crystal	space group	functional	calculated bandgap energy [eV]
Ba3Sc2O5F2	I4/mmm	HSE06	5.56